| Crystal | System | Method | Remark | Result |
|---|---|---|---|---|
| WO$_{3}$(001) (monoclinic phase, bare surface) | etch step HF(g) → F (on 1 W) + H (on 1 O) (HF splitting its H-F bond, starting over W and O), 1.08 nm² slab cell | rev-vdW-DF2//r2SCAN+rVV10 | not checked against measurements; the product is barely a minimum | E(product) − E(separated reactants) -0.62 eV |
| Ni(iPr-amd)2* -> Ni(CH$_{3}$CH(CH$_{2}$)NC(CH$_{3}$)NCH(CH$_{3}$)CH$_{3}$)(iPr-amd)* + H* on NiAl(110) (Al/Ni termination) precovered with 1.8 CH$_{3}$CH(CH$_{2}$)CH$_{3}$ per nm² | 1.64 nm² cell, iPr-amd: N,N'-diisopropylacetamidinate | r2SCAN+rVV10//rev-vdW-DF2 | the same calculation in rev-vdW-DF2 missed its lab check on clean surfaces' barriers | activation energy from the adsorbed reactant 0.96 eV |